Simulation summary

r2SCAN meta-GGA run on glassy InGaZnO4, In atom (with a share of the trapped electrons; neighbours O at 2.08, 2.11, 2.12 and 2.63 Å; nearest metal In at 2.68 Å; 3.21 Å from the defect) at interstitial H (charge -1; as a hydroxyl; nearest metals Ga at 2.5 Å, Zn at 2.7 Å, In at 3.0 Å, In at 3.2 Å and Zn at 3.6 Å) (remark: a learned potential made the glass; metals trap two of the electrons, and in HSE06 such forms are almost never as stable as charge +1; includes a lasting rearrangement of the glass) finished: gain of s electrons in the atom's sphere (relative to the same atom without the defect) = 0.11